Simulation summary

According to PW6B95-D3(BJ)//ωB97X-D3(BJ), the gas-phase addition reaction of MoO$_{2}$F$_{2}$ with CH$_{3}$OH giving MoO(CH$_{3}$O)(OH)F$_{2}$ (remark: not checked against measurements) has an activation enthalpy at 298 K (from separated reactants, singlet path) of 44.6 kJ/mol. According to CCSD(T)//ωB97X-D3(BJ), the reaction IrCl2Br2(g) + e⁻ → IrCl2Br⁺(g) + Br⁻(g) + e⁻ (remark: not checked against measurements; a ground state's spin is unsure) has a thermochemical threshold energy at 0 K of 7.90 eV. At the RPBE ΔSCF on r²SCAN+rVV10 geometries level, a Cl atom (in Cl2Si; bonded to Si) of reacted SiCl4 (split into Cl2Si (on O and Ru) and 2 × Cl (on Ru)) on (2×2)-O/Ru(0001) (0.25 ML, hcp hollow) (surface concentration Γ = 0.99 nm⁻²) (remark: its lab check passed, but had no case like this; other products may be lower) shows a core-level Cl 2p3/2 binding energy (from the Fermi level, calibrated to one measured line) of 198.96 eV. At the r²SCAN with HSE06 band edges level, Pt$_{\mathrm{i}}$ in sinoite (disilicon dinitride oxide) (remark: a lower state may be missing; spin-orbit coupling matters here, and is left out; less sure for a partly filled d or f shell; an unsure finite-size correction; the host's gap may be too narrow) shows a transition level above valence band (+2/+1) of 1.42 eV and a transition level below conduction band (+2/+1) of 5.20 eV. At the ωB97M-V/SMD//B3LYP-D4 level, the aqueous cleavage of the Si-O bond of Si(OH)2-O in the ring Si(OH)2O(SiH2O)4 (a cluster model of SiO2) by HF2⁻ (3 added explicit waters, c(etchant) = 1 mol/L, along the associative path) (remark: this method missed its lab check) shows a Gibbs energy of the product complex relative to the separated reactants (25 °C) of 9.5 kJ/mol. At the r2SCAN level, an O atom (bonded to 2 In and 1 Zn at 1.90 to 2.08 Å) in amorphous In-Ga-Zn-O (In:Ga:Zn = 5:1:3) (melt-quench model no. 3, without defects) (remark: such values missed their lab check; a learned potential made the glass) shows a quadrupole coupling C_Q of ¹⁷O of 3.41 MHz and a field-gradient asymmetry η of 0.84. According to transition-state theory on r²SCAN+rVV10, a single Ag adatom on bare NiSi(010), in the setting Pnma, whose b is the shortest axis (remark: this method missed its lab check on barriers; the thin slab distorts; the surface is metastable, as it has a lower form) has a rate per path of hopping in the easiest direction (25 °C) of 5.9e+07 s⁻¹, a rate per path of hopping in the easiest direction (100 °C) of 4.8e+08 s⁻¹, a rate per path of hopping in the easiest direction (250 °C) of 5.2e+09 s⁻¹ and a rate per path of hopping in the easiest direction (400 °C) of 1.9e+10 s⁻¹. According to RPBE ΔSCF on r²SCAN+rVV10 geometries, a C atom (bonded to H, 2 C and Hf; C-C 1.41 to 1.42 Å, C-Hf 2.53 Å; one of 5 alike) of intact adsorbed HfCp2Me2 on clean (110) surface of molybdenum (surface concentration Γ = 0.89 nm⁻²) (remark: not checked against measurements; partly dissociated, with a bond stretched by over 18%; at best metastable, as a reacted form is lower) has a core-level C 1s binding-energy shift (relative to C bonded to H, 2 C and Hf in gaseous HfCp2Me2, after adding the adsorbate-free surface's work function) of -0.69 eV. At the scalar-relativistic PBE0 level, the Br + Ba system (two neutral atoms in free space) (lowest-energy electronic solution found, head-on encounter, energy as E$_{CM}$) (remark: not checked against measurements) shows a distance of closest approach (at 1 eV) of 2.082 Å, a distance of closest approach (at 3 eV) of 2.002 Å, a distance of closest approach (at 10 eV) of 1.821 Å, a distance of closest approach (at 30 eV) of 1.569 Å, a distance of closest approach (at 100 eV) of 1.242 Å and a distance of closest approach (at 300 eV) of 0.949 Å. According to transition-state theory on rev-vdW-DF2//r²SCAN+rVV10 (no better than guessing on published processes), the initial uptake of tricarbonyl(trimethylenemethane)ruthenium after the inhibitor butanal (100 Pa; a full layer wherever it stays) on bare Ru(0001) surface relative to the β-Si$_{3}$N$_{4}$(0001) surface with OH and NH densities of 6.0 and 6.0 nm⁻² (under 10 Pa of precursor) (remark: this method missed its lab check on sticking probabilities; first steps on ideal surfaces, not a film's selectivity; the limits are for a further step that takes 1 s or no time; the slab has a lower form; this approach missed its lab check on selectivity; uptake on Ru(0001) may be too high; uptake on hydroxylated Si3N4 may be too low) has a lower limit of log10 of the uptake rate on Ru(0001) over that on hydroxylated Si3N4 (250 °C) of 1.7, a lower limit of log10 of the uptake rate on Ru(0001) over that on hydroxylated Si3N4 (350 °C) of 1.3, a upper limit of log10 of the uptake rate on Ru(0001) over that on hydroxylated Si3N4 (250 °C) of 4.1 and a upper limit of log10 of the uptake rate on Ru(0001) over that on hydroxylated Si3N4 (350 °C) of 4.4. According to r2SCAN, Si$_{\mathrm{i}}$ in Ti$_{5}$Si$_{3}$ (pentatitanium trisilicide) (P6$_{3}$/mcm) (remark: not checked against measurements; uses lower magnetic states in which it wasn't relaxed) has an effective formation energy (stoichiometric crystal at 300 °C) of 1.61 eV. At the LC-ωPBE-D3(BJ)/SMD//B3LYP-D4 with no outer waters level, NH$_{3}$ binding to [Sr(H$_{2}$O)$_{9}$]²⁺ in water (giving [Sr(NH$_{3}$)(H$_{2}$O)$_{8}$]²⁺ + H$_{2}$O) (remark: the same calculation in ωB97M-V/SMD missed its lab check; the method's mean absolute error on like measurements is 8.8 log units) shows a log10 of the binding constant at 25 °C of -0.6. At the ωB97X-D3(BJ) level, gaseous CoOBr2⁺ (quintet, rearranged, cation of: dibromooxocobalt) shows a lowest Hirshfeld spin population on one Br atom of 0.25 and a highest Hirshfeld spin population on one Br atom of 0.48. At the harmonic transition-state theory on r²SCAN+rVV10//rev-vdW-DF2 level, N$_{2}$* → 2 N* on Co/Si-terminated CoSi(100) (remark: the same calculation in rev-vdW-DF2 missed its lab check on barriers; the slab's lower magnetic state isn't used) shows a log10 of the forward rate constant in s⁻¹ (200 °C) of -15.9, a log10 of the forward rate constant in s⁻¹ (300 °C) of -11.1, a log10 of the forward rate constant in s⁻¹ (400 °C) of -7.7 and a log10 of the reaction probability per collision from the gas (300 °C) of -17.3. According to HSE06-D3(BJ)//r²SCAN+rVV10, the reaction GeH3* + H* → GeH2* + H2(g) (elimination from an adsorbed fragment; the group's H leaves with the other site's H) at the two atoms of one dimer (Ge-GeH3 and Ge-H) on otherwise H-covered Ge(001)-2×1 (2.56 nm² cell) (remark: not checked against measurements; the path's product lies well above the lowest) has a reaction energy (to the separated products) of 1.72 eV, a reaction energy (to the adsorbed products, before desorption) of 1.66 eV and a desorption energy of the gaseous product of 0.05 eV. According to r2SCAN, S substituting for Cu at the unstable stacking fault for 1/6[11$\bar{2}$] slip on (111) in Cu (copper) (Fm$\bar{3}$m) (remark: not checked against measurements) has a segregation energy (on the site nearest the fault plane, negative if bound) of -0.188 eV and a change in the fault energy per 1% of sites (estimated for a dilute random solution) of -12.0 mJ/m².